{"formula": "gallium mononitride", "case": "Sn_Ga–V_N center, charge +1, spin 1/2, about C1 symmetry, nucleus: Ga with 3 N at 1.92 to 1.94 Å, 3.4 Å from the atom with the most spin", "xc": "HSE", "remark": "the isotropic part lacks core polarization", "isotropic hyperfine parameter a(⁶⁹Ga) [MHz]": 426, "⁶⁹Ga anisotropic hyperfine parameter b (A∥ = a + 2b) [MHz]": 29.5}